Co3Ge (Cmcm, no. 63), moments aligned ferromagnetically; SOGGA11; E_f -0.16 eV/atom